Computed values

DFT (r2SCAN) gives Pb$_5$HgSe$_6$ [C2/m] (-0.75% biaxial strain in the (001) plane) a calculated band gap of 0.33 eV.

hybrid DFT (HSE06) gives Sr$_2$Pt$_3$ZnSb$_4$ [P$\bar{4}$m2] a calculated band gap of 0.00 eV.

MS1 predicts that BAl$_3$P$_2$As$_2$ [Cmm2] has a calculated band gap of 1.11 eV.

SCAN+rVV10 predicts that Ti$_4$AuIn$_3$ [P4/mmm] has a calculated band gap of 0.00 eV.